According to HSE06-D3(BJ) on r²SCAN+rVV10 geometries, a bilayer of α-In2Se3-type Al2Te3 (fourfold side down) midway between AbBcA BaAcB and AbBcA CbBaC stacking (stacking order: bottom → top, anions: uppercase) (remark: not checked against measurements; rough, as the gap is nearly or fully closed; sensitive to the layer spacing, which this method didn't relax) has a ΔE relative to AbBcA BaAcB stacking of 32.25 meV per unit cell.